Simulation summary

Calculations on Au<sub>2</sub>Ag<sub>3</sub> (Immm, no. 71) with DFT (PBEsol) yield a volume per atom of 16.7 Å³/atom.